Simulation summary

Within optB88-vdW, Al₂As₄BGa in P3m1 is found to have a lowest optical-branch frequency at the BZ center (negative for an imaginary mode) of 58.98 cm-1. Ag₂BaCaZn₂ in P3̄m1 was studied in PET-MAD-S 1.6 (machine-learned potential), where its mean atomic volume equals 25.4 Å3/atom.